Simulation summary

1. Co2SeS [P-6m2]: PET-OMat-S (machine-learned potential) G_VRH 34.04 GPa, aggregate Young's modulus Y (VRH) 92.56 GPa, C11 171.9 GPa, C12 76.44 GPa, C13 79.74 GPa, C33 173.8 GPa